DFT results

Task: estimate the PBEsol+DMFT result for KRhCl6 [R-3].
Answer: largest lasting moment of a d shell in the paramagnet 0.327 μB, largest instantaneous moment of a d shell 1.390 μB and mass enhancement of the quasiparticles 1.127

Task: estimate the PBEsol+DMFT result for Cr3Al4 [I4/mmm] (-0.8% biaxial strain in the (001) plane).
Answer: largest lasting moment of a d shell in the paramagnet 1.853 μB and largest instantaneous moment of a d shell 2.587 μB

Task: estimate the PBEsol+DMFT result for CoPt6In [P4/mmm, tetragonal] (remark: not the ground state).
Answer: largest lasting moment of a d shell in the paramagnet 1.654 μB, largest instantaneous moment of a d shell 1.913 μB and mass enhancement of the quasiparticles 2.401

Task: estimate the PBEsol+DMFT result for hexagonal Laves phase Mn2Co3Ge (-0.5% (11-20) biaxial strain).
Answer: largest lasting moment of a d shell in the paramagnet 3.602 μB and largest instantaneous moment of a d shell 3.748 μB

Task: estimate the PBEsol+DMFT result for W2NbAl5 [I4/mmm] (on the lattice of Ti2NbAl5).
Answer: largest lasting moment of a d shell in the paramagnet 0.090 μB, largest instantaneous moment of a d shell 1.727 μB and mass enhancement of the quasiparticles 1.027

Q: What does PBEsol+DMFT give for NbCo2 [P63/mmc, hexagonal] (+1.6% (0001) biaxial strain)?
A: The largest lasting moment of a d shell in the paramagnet is 0.388 μB, the largest instantaneous moment of a d shell is 1.757 μB and the mass enhancement of the quasiparticles is 1.457.

Task: estimate the PBEsol+DMFT result for CaNiN [P4/mmm] (+1.6% uniaxial strain along [001], other dimensions held).
Answer: largest lasting moment of a d shell in the paramagnet 0.197 μB, largest instantaneous moment of a d shell 1.029 μB and mass enhancement of the quasiparticles 1.571

Q: What does PBEsol+DMFT give for ZnRhSi2 [P4/nmm, tetragonal] (+4.5% uniaxial strain parallel to [010])?
A: The largest lasting moment of a d shell in the paramagnet is 0.000 μB, the largest instantaneous moment of a d shell is 1.121 μB and the mass enhancement of the quasiparticles is 1.025.

Q: What does PBEsol+DMFT give for Mn2Fe3Al4 [P-3m1] (at 4 GPa)?
A: The largest lasting moment of a d shell in the paramagnet is 1.753 μB, the largest instantaneous moment of a d shell is 2.443 μB and the mass enhancement of the quasiparticles is 3.158.

Q: What does PBEsol+DMFT give for Ti2NbCu6 [P6/mmm, hexagonal] (P = 4.5 GPa)?
A: The largest lasting moment of a d shell in the paramagnet is 0.162 μB, the largest instantaneous moment of a d shell is 1.749 μB and the mass enhancement of the quasiparticles is 1.145.

Q: What does PBEsol+DMFT give for FeIr9Cu2 [P4/mmm, tetragonal]?
A: The largest lasting moment of a d shell in the paramagnet is 0.860 μB, the largest instantaneous moment of a d shell is 2.025 μB and the mass enhancement of the quasiparticles is 1.131.

Q: What does PBEsol+DMFT give for Sr2CoCuP2 [P-6m2, hexagonal]?
A: The largest lasting moment of a d shell in the paramagnet is 0.621 μB, the largest instantaneous moment of a d shell is 1.475 μB and the mass enhancement of the quasiparticles is 1.702.

Q: What does PBEsol+DMFT give for SrCaCoMoO6 [P42/m, tetragonal]?
A: The largest lasting moment of a d shell in the paramagnet is 2.791 μB and the largest instantaneous moment of a d shell is 2.839 μB.

Task: estimate the PBEsol+DMFT result for BaMgNi5P2 [P4/mmm, tetragonal] (+0.5% uniaxial strain parallel to [110]).
Answer: largest lasting moment of a d shell in the paramagnet 0.104 μB, largest instantaneous moment of a d shell 0.973 μB and mass enhancement of the quasiparticles 1.373

Task: estimate the PBEsol+DMFT result for Fe5Ir [Amm2, orthorhombic].
Answer: largest lasting moment of a d shell in the paramagnet 0.509 μB, largest instantaneous moment of a d shell 1.940 μB and mass enhancement of the quasiparticles 1.626

Q: What does PBEsol+DMFT give for Ba2Ni3Sb2O2 [I4/mmm]?
A: The largest lasting moment of a d shell in the paramagnet is 0.759 μB, the largest instantaneous moment of a d shell is 1.154 μB and the mass enhancement of the quasiparticles is 2.630.

Task: estimate the PBEsol+DMFT result for TiCrMn2Rh12 [I4/mmm, tetragonal].
Answer: largest lasting moment of a d shell in the paramagnet 3.595 μB and largest instantaneous moment of a d shell 3.775 μB

Q: What does PBEsol+DMFT give for TaNbPd6 [P-6m2]?
A: The largest lasting moment of a d shell in the paramagnet is 0.204 μB, the largest instantaneous moment of a d shell is 1.778 μB and the mass enhancement of the quasiparticles is 1.087.

Q: What does PBEsol+DMFT give for RhPt3 [Pm-3m]?
A: The largest lasting moment of a d shell in the paramagnet is 0.253 μB, the largest instantaneous moment of a d shell is 1.296 μB and the mass enhancement of the quasiparticles is 1.105.

Q: What does PBEsol+DMFT give for MnPt5Zn4 [P4/mmm, tetragonal]?
A: The largest lasting moment of a d shell in the paramagnet is 3.879 μB and the largest instantaneous moment of a d shell is 3.986 μB.

Q: What does PBEsol+DMFT give for Ti4C3O [Cmmm]?
A: The largest lasting moment of a d shell in the paramagnet is 0.053 μB, the largest instantaneous moment of a d shell is 1.487 μB and the mass enhancement of the quasiparticles is 1.116.

Q: What does PBEsol+DMFT give for orthorhombic bismuth ferrite (remark: not the ground state)?
A: The largest lasting moment of a d shell in the paramagnet is 4.697 μB and the largest instantaneous moment of a d shell is 4.725 μB.

Task: estimate the PBEsol+DMFT result for RuO2 (ruthenium dioxide) [Pa-3, cubic].
Answer: largest lasting moment of a d shell in the paramagnet 0.530 μB, largest instantaneous moment of a d shell 1.679 μB and mass enhancement of the quasiparticles 1.674

Task: estimate the PBEsol+DMFT result for PdAgBr6 [C2/m, monoclinic] (+0.5% (001) biaxial strain).
Answer: largest lasting moment of a d shell in the paramagnet 0.017 μB, largest instantaneous moment of a d shell 0.990 μB and mass enhancement of the quasiparticles 1.003